DFT results

* SnSiC2 in R3m: SCAN (remark: doubtful: it includes the strain energy of another functional's geometry) ΔHf 0.65 eV per atom
* ordered Ga0.125Al0.875Sb0.25As0.75 in Pm: r²SCAN crystal density 4.047 g/cm³, nearest-neighbor distance averaged over all atoms 2.478 Å, lattice parameter a 7.108 Å, b lattice parameter 4.101 Å, unit-cell parameter c 13.61 Å, β angle of the conventional unit cell 100.1 deg
* B2 quicklime, pressurized to 6 GPa: r2SCAN50 theoretical band gap 8.03 eV; vs measured: CaO (Fm-3m) at ambient pressure: band gap 6.9 eV (direct, from optical data)
* tin ditelluride in I4/mcm, lattice parameters set to PbTe2 values: LDA+SOC N(E) within ~0.2 eV of EF 0.235 states/eV per atom
* B2 PdIn, +1.5% biaxial strain parallel to (111): WC N(E) within ~0.2 eV of EF 0.378 states/eV per atom, mean Fermi speed 9.394 10⁵ m/s
* Co4Pd4PtCu4 in I4/m: EAM (force field) G_VRH 45.96 GPa, Young's modulus (Voigt–Reuss–Hill average) 124.9 GPa, elastic stiffness coefficient c11 181.6 GPa, elastic stiffness coefficient c12 125.9 GPa, elastic stiffness coefficient c13 131.6 GPa, elastic stiffness coefficient c33 183.1 GPa
* Rh3ReAs4 in Pm: GGA-PBEsol ΔHf -0.35 eV per atom
* YTa4Mn5 in P4/mmm: MS-PBEl N(E) within ~0.2 eV of EF 0.754 states/eV per atom, maximum local spin moment 0.001 μB